DFT results

tetragonal Ca2IrGaN (P4/mmm); r2SCAN meta-GGA; D(E) averaged from about 0.2 eV below to about 0.2 eV above E_F: 0.476 states/eV per atom
PtAg3 (Pm-3m); vdW-DF2; D(E) averaged from about 0.2 eV below to about 0.2 eV above E_F: 0.287 states/eV per atom; Fermi-surface average of v_F: 9.825 10⁵ m/s